Simulation summary

## CeCs2Li2S4 (C2/m, monoclinic)
r²SCAN+rVV10 results
DOS-weighted average of E − E_VBM over occupied S 3p states: -1.25 eV

## BC4CsN4 (I4_1/a, tetragonal)
r²SCAN shifted to the HSE06 gap results
direct absorption onset at α = 1 μm⁻¹: 7.98 eV
calculated offset of the absorption onset above the band gap: 0.07 eV
direct absorption onset at α = 10 μm⁻¹: 8.10 eV
α_direct at λ = 589 nm: 0.00 per μm
ideal solar conversion efficiency of a 0.5 micron thick PV cell without phonon-assisted absorption: 0.0 %

## CaCl2H2Sr (P4mm, tetragonal)
DFT (r2SCAN) results
energy separation ΔE to the next valence band: 0.34 eV

## C11H15N3O3S (P-1, triclinic)
r²SCAN+rVV10 results
shortest H–O distance: 1.00 angstrom
shortest H–N distance: 1.03 angstrom
shortest C–H distance: 1.08 angstrom
shortest C–N distance: 1.29 angstrom
smallest carbon–carbon separation d_min: 1.38 angstrom
shortest O–S distance: 1.43 angstrom